First-principles data

At the B2GP-PLYP-D3(BJ)//ωB97X-D3(BJ) level, gas-phase negative ion formation via e⁻ + CH2ClI → CHClI⁻ + H (remark: not checked against measurements) shows a thermochemical threshold at 0 K of 2.41 eV.
According to r²SCAN+rVV10, atomic H adsorbed on a free monolayer of MoSe2 (coverage 0.66 per nm²) has an E_def(surface) of 0.28 eV, an adsorbate-surface interaction energy E_int at the adsorbed geometry of -1.34 eV, a change in nonlocal dispersion energy on adsorption of -0.04 eV, a change in zero-point energy upon adsorption of 0.18 eV and a highest adsorbate harmonic frequency of 1164 cm^-1.
At the PBE0-D3(BJ)//ωB97X-D3(BJ) level, the gas-phase dissociative electron attachment e⁻ + TeO → Te⁻ + O (remark: not checked against measurements) shows a thermochemical threshold at 0 K of 1.77 eV.
At the r²SCAN-D4//ωB97X-D3(BJ) level, the gas-phase dissociative electron attachment e⁻ + AlMe3(NCMe) → AlMe3⁻ + MeCN (NCMe: acetonitrile) (remark: not checked against measurements) shows a thermochemical threshold at 0 K of 0.72 eV.
According to r2SCAN, an O vacancy (charge +1; the missing O was bonded to 4 Zn; nearest metals Zn at 1.8 Å, Zn at 2.4 Å, Zn at 2.5 Å, Zn at 2.5 Å and Ga at 3.2 Å) in amorphous Ga-Zn oxide (Ga:Zn = 1:2) (remark: not checked against measurements; a learned potential made the glass; this form is never the stable one in HSE06) has an rms width of the whole ESR spectrum from In, Ga and H hyperfine coupling of 2.5 mT, a root-mean-square width of the entire electron spin resonance spectrum arising from indium, gallium and hydrogen hyperfine interactions (neglecting the nucleus that broadens it most) of 2.0 mT and a participation ratio (PR) of the spin density as a fraction of a roughly 160-atom cell of 0.053.
According to r²SCAN+rVV10, the reaction O-MoCl4* + SiH4 → O-MoHCl3* + SiH3Cl (ligand swap with a co-reactant; following O-H* + MoCl5 → O-MoCl4* + HCl; the grafted Mo is bonded to one O of the surface) on α-cristobalite SiO2(101) with 4.9 single silanols per nm² (1.63 nm² cell) has a ΔE_ZPE of the intrinsic activation barrier (adsorbed state → TS) of 0.01 eV, a zero-point energy correction to the transition-state energy relative to the separated reactants of 0.07 eV, a ZPE shift of the initial-state adsorption energy (before reaction) of 0.06 eV and a ΔE_ZPE of the overall reaction, from separated reactants to separated products of 0.04 eV.
At the optB88-vdW//rev-vdW-DF2 level, the reaction CCCC* → CCC* + C* on Ni/Si-terminated NiSi(111) (remark: the same calculation in rev-vdW-DF2 missed its lab check; the saddle has no imaginary mode on a rigid slab; the surface itself rearranges; the barrier may be too low, as DFT didn't follow the whole path; the barrier may be far too high, as the path may not begin at the reactant's lowest pose) shows an intrinsic activation energy of the surface step, from the adsorbed reactant of 1.64 eV.
According to PBEsol on HSE06 geometries, an O vacancy with added N (charge -1; 0.1 Å into the amorphous InGaZnO4 from the interface; nearest its centre are N at 0.0 Å, Al at 1.8 Å and Ga at 1.9 Å) in a stack of amorphous Al2O3 film on amorphous InGaZnO4 (remark: atoms' shifts narrowly missed their lab check; one small model of the interface; includes a wider rearrangement of the stack) has a defect-induced O 1s XPS binding energy shift in the initial-state approximation, averaged over 2 atoms located 2.8 Å from the center of the defect of -0.32 eV, a defect-induced O 1s BE shift without final-state effects (one atom 2.9 Å from the defect center, lower signed value of the 2 site types there) of -0.47 eV, a defect-induced O 1s BE shift without final-state effects (one atom 2.9 Å from the defect center, higher signed value of the 2 site types there) of 0.66 eV, a defect-induced initial-state O 1s core-level shift for one atom 3.0 Å from the defect center of -0.35 eV, a defect-induced initial-state O 1s core-level shift for one atom 3.1 Å from the defect center of -0.22 eV and a defect-induced O 1s BE shift without final-state effects (one atom 3.2 Å from the defect center, lower signed value of the 2 site types there) of -0.15 eV.
At the one-shot HSE06 on r²SCAN+rVV10 orbitals and geometries level, a free-standing (111) film of 4 cation layers cut from cubic (fluorite, Fm-3m) CeO2 (bare) (remark: not checked against measurements; the k-mesh can miss a band edge) shows an ionization energy averaged over both surfaces of 7.14 eV.
According to ωB97M-V//r²SCAN+rVV10, H adsorption on bare α-MoO3(010) (adsorbate density 0.77 nm^-2) (remark: not checked against measurements) has an adsorption energy (negative if bound) of -2.84 eV and an E(adsorbate/surface) − E(surface) − ½E(H2) of -0.49 eV.
At the B2GP-PLYP-D3(BJ)//ωB97X-D3(BJ) level, gaseous RhCp(NH3) (name: ammine(cyclopentadienyl)rhodium) (remark: not checked against measurements; the ion is at best metastable; a dipole-bound anion wouldn't show in this basis) shows an adiabatic electron affinity (AEA) for forming the rearranged anion of 0.15 eV.
At the optB88-vdW//rev-vdW-DF2 level, the reaction 7 Al3Ti(s) + Ti(N(CH3)2)4(g) → 4 AlN(s) + 8 TiC(s) + 17 Al(s) + 12 H2(g) (remark: this method missed its lab check, putting depositions too far uphill) shows a ΔE_el for the reaction of -11.63 eV, a reaction free energy at 200 °C with each gas at 1 bar of -20.06 eV, a reaction free energy at 300 °C with each gas at 1 bar of -21.25 eV and a reaction free energy at 400 °C with each gas at 1 bar of -22.46 eV.
At the HSE06 on r²SCAN geometries level, an O atom (bonded to 3 In and 1 Zn; 2.59 Å from the defect) at an O vacancy holding two H (charge +2; as one H on metal and a hydroxyl; the missing O was bonded to 2 In and 2 Zn; nearest metals In at 2.2 Å, In at 2.6 Å, Zn at 2.7 Å, Zn at 3.0 Å and In at 3.8 Å) in amorphous In-Ga-Zn oxide (In:Ga:Zn = 2:1:2) (remark: such values missed their lab check; a learned potential made the glass; the structure isn't a minimum in HSE06) shows a ¹⁷O QCC (C_Q) of 1.49 MHz.
According to ωB97M-V//ωB97X-D3(BJ), the gas-phase dissociation Rh(dmae)2⁻ → Rh(dmae) + dmae⁻ (dmae: 2-dimethylaminoethoxo) (remark: not checked against measurements; a ground state's spin is unsure; spin-contaminated) has a 0 K dissociation energy of 3.45 eV.
At the r²SCAN ΔSCF on r²SCAN+rVV10 geometries level, a C atom (bonded to 3 H and C; 3.8 Å above the adsorbate-free surface's top heavy atom) of intact adsorbed acetylacetone (enol) on half-monolayer (2×1) phase of O in triply coordinated sites on Mo(110) (0.89 nm⁻² coverage) (remark: its lab check passed, but had no case like this; at best metastable, as a reacted form is lower; the hole is probably overscreened in this small cell) shows an E_B(C 1s) (E_F = 0, calibrated to one experimental line) of 285.66 eV.
At the HSE06 level, Mg incorporated on the Al sublattice in Al5O12Y3 garnet (site 16a, first coordination shell 6 × O, average site–O distance 1.92 Å) (remark: the host's gap may be too narrow; not checked against measurements) shows an ε(+/−) − E_v of 0.78 eV and an E_c − ε(+/−) of 5.51 eV.
At the r2SCAN level, an O atom (bonded to 2 In and 2 Ga; to 2 In and 1 Ga without the defect; 2.51 Å from the defect) at an O vacancy holding two H (charge 0; as two H on metals; the missing O was bonded to 1 In and 2 Ga; nearest metals Ga at 1.9 Å, Ga at 2.0 Å, In at 2.3 Å, In at 3.2 Å and Ga at 3.2 Å) in amorphous ternary oxide containing indium and gallium in a mole ratio of 3 to 1 (remark: such values missed their lab check; a learned potential made the glass) shows a ¹⁷O QCC (C_Q) of 2.86 MHz and an electric field gradient asymmetry parameter of 0.60.
According to PBE0-D3(BJ), the gas-phase reaction S(NEt2)2 → SH(NEt2) + EtN=CHMe (remark: not checked against measurements) has a reaction enthalpy change, ΔH_rxn (298 K) of 44.7 kJ/mol and a ΔS_rxn at 298 K and 1 bar of 189 J/(mol K).
According to HSE06 on r²SCAN geometries, a Zn atom (bonded to 4 O at 1.90 to 2.09 Å) in amorphous indium gallium zinc oxide with an atomic ratio of In:Ga:Zn = 1:1:2 (no defects, quench #5) (remark: such values missed their lab check; a learned potential made the glass) has a nuclear quadrupole coupling constant C_Q of ⁶⁷Zn of 23.3 MHz.
At the r2SCAN level, polar orthorhombic (Pca21) Hf0.5Zr0.5O2 with Cd on 3.12% of the cation sites and compensating vacancies on 1.56% of the O sites (fully relaxed, one Zr16Hf15CdO63 SQS, uniform shift-across (SA) switching path through Pbcm, O passing through the cation planes) (remark: not checked against measurements) shows a ferroelectric switching energy barrier of 160.2 meV per formula unit, a total energy change on polarization reversal with the dopant configuration frozen of 0.8 meV per formula unit and a P_sp (half the switching charge along c) of 66.6 μC/cm².
According to TASK on r²SCAN geometries, Bi-doped 3C-SiC (F-43m, 7.6×10²⁰ cm⁻³, 1.56% of C sites substituted) (periodically doped with neutral impurities, r2SCAN cell parameters from before doping, excluding SOC) (remark: the same calculation in HSE06 missed its lab check) has a calculated host band gap change from the same number of free electrons alone (jellium countercharge, no dopant atoms) of -0.023 eV, an electron effective mass from the plasma frequency (undoped host in jellium, same n) of 0.321 m_0 and a bare plasma energy of the jellium-doped host at the same electron density of 1.80 eV.
At the LAK on r²SCAN geometries level, an O atom (bonded to 2 In and 1 Zn; 2.17 Å from the defect) at an O vacancy (charge +2; the missing O was bonded to 3 In and 1 Ga; nearest metals In at 2.0 Å, Ga at 2.2 Å, In at 2.4 Å, In at 2.8 Å and Zn at 3.5 Å) in InGaZnO4 (amorphous, low density, 4.75 g/cm³) (remark: such values missed their lab check; a learned potential made the glass) shows a ¹⁷O QCC (C_Q) of 4.22 MHz.
At the r²SCAN+rVV10 level, In adatom on a free-standing 1H-MoSe2 monolayer with two neighbouring V_Se2 column vacancies, top and bottom Se missing in each (relaxed adsorption geometry) shows a Bader charge on the In atom of 0.59 e, a Hirshfeld spin moment of In of 0.00 μB, a total magnetic moment of 1 μB, a minimum In–Se distance of 2.97 Å and a minimum In–Mo distance of 3.33 Å.
At the HSE06 on r²SCAN geometries level, an O atom (bonded to 2 In and 2 Ga; 2.41 Å from the defect) at interstitial H (charge -1; as H on metal; nearest metals In at 2.0 Å, Ga at 2.1 Å, In at 2.2 Å, Ga at 2.6 Å and Ga at 3.0 Å) in amorphous In-Ga-Zn oxide (In:Ga:Zn = 2:2:1) (remark: such values missed their lab check; a learned potential made the glass; usually not the lowest form at this charge) shows a ¹⁷O QCC (C_Q) of 2.66 MHz.